{"formula": "MgZnO2", "sg": "Pmc21", "xc": "HSE06 (on a learned potential's structures, which DFT didn't relax again where its forces were small, with any size correction from that potential's own relaxations, and in HSE06's lattice)", "HSE06 migration barrier of interstitial H along the lowest-energy path [eV]": 0.73}